Calculated properties

Q: What does rev-vdW-DF2 give for hexagonal MoWTe4 (space group P-6m2) (biaxially strained by -0.75% in the (0001) plane)?
A: The lattice parameter a is 3.508 Å, the lattice parameter c is 14.14 Å, the density ρ is 8.704 g/cm³, the avg. NN distance rNN is 2.730 Å, the shortest Te nearest-neighbour distance is 2.727 Å and the maximum distance from Te to its first-shell neighbors is 2.732 Å.